{"compound": "bixbyite In₂O₃", "space_group": "No. 206", "system": "Mg–Hf complex (MgIn–HfIn), most stable geometry for each charge state", "method": "HSE", "remark": "not checked against measurements", "trap level E_t − E_v (+/0) [eV]": 0.40, "linear pressure coefficient of ε(+1/0) − E_VBM [meV/GPa]": -9, "pressure derivative of the (+1/0) level depth below the conduction-band minimum [meV/GPa]": 46}
{"compound": "C", "space_group": "Fd-3m", "system": "As on C's site next to interstitial H, net spin 0 μB at charge +2 and 1 μB at charge +1", "method": "HISS", "remark": "the pair isn't bound at some charges; this method missed its lab check", "trap level E_t − E_v (2+/+) [eV]": 0.92, "trap depth E_c − E_t (2+/+) [eV]": 5.10}
{"compound": "4H-SiC", "space_group": "P63mc", "system": "Al on Si's site next to Al on Si's site, on the hexagonal site of Si and the hexagonal site of Si, net spin 1 μB at charge -1 and 0 μB at charge -2", "method": "r²SCAN", "remark": "the pair isn't bound at some charges; this method missed its lab check", "trap level E_t − E_v (-/2-) [eV]": 0.60, "trap depth E_c − E_t (-/2-) [eV]": 2.01}
{"compound": "stibnite Sb₂S₃", "system": "Ag interstitial (Agᵢ)", "method": "r²SCAN+rVV10 with HSE06 band edges", "remark": "a lower state may be missing; less sure for a partly filled d or f shell", "trap level E_t − E_v (3+/+) [eV]": 0.32, "trap depth E_c − E_t (3+/+) [eV]": 1.51, "trap level E_t − E_v (+/-) [eV]": 1.33, "trap depth E_c − E_t (+/-) [eV]": 0.50}
{"compound": "rhombohedral LaAlO₃", "system": "Ag incorporated on the Al sublattice (AgAl)", "method": "r²SCAN with HSE06 band edges", "remark": "less sure for a partly filled d or f shell; r2SCAN misplaces the host's 4f levels; the host's gap may be too narrow", "trap level E_t − E_v (2+/+) [eV]": 1.28, "trap depth E_c − E_t (2+/+) [eV]": 4.04, "trap level E_t − E_v (+/0) [eV]": 1.54, "trap depth E_c − E_t (+/0) [eV]": 3.78, "trap level E_t − E_v (0/-) [eV]": 2.62, "trap depth E_c − E_t (0/-) [eV]": 2.69}
{"compound": "cubic ordered AlSb₀.₇₅As₀.₂₅", "space_group": "No. 215", "system": "F incorporated on the As sublattice (FAs), ordered alloy", "method": "r²SCAN+rVV10 with HSE06 band edges", "remark": "spin-orbit coupling matters here, and is left out", "trap level E_t − E_v (2+/0) [eV]": 0.42, "trap depth E_c − E_t (2+/0) [eV]": 1.00}
{"compound": "galena (PbS)", "space_group": "Fm-3m", "system": "Ta on Pb's site", "method": "DD-RSH-CAM + a hydrogenic model with r²SCAN's band mass", "remark": "spin-orbit coupling matters here, and is left out; less sure for a partly filled d or f shell; this method missed its lab check", "trap level E_t − E_v (3+/2+) [eV]": 0.59, "trap depth E_c − E_t (3+/2+) [eV]": 0.00, "trap level E_t − E_v (2+/+) [eV]": 0.59, "trap depth E_c − E_t (2+/+) [eV]": 0.00, "trap level E_t − E_v (+/0) [eV]": 0.59, "trap depth E_c − E_t (+/0) [eV]": 0.00}
{"compound": "2H-MoSe2", "space_group": "P63/mmc", "system": "Bi on Mo's site", "method": "DD-RSH-CAM", "remark": "not converged with the cell's size; spin-orbit coupling matters here, and is left out; a charge may not be stable; this method missed its lab check", "trap level E_t − E_v (-/2-) [eV]": 1.14, "trap depth E_c − E_t (-/2-) [eV]": 0.24}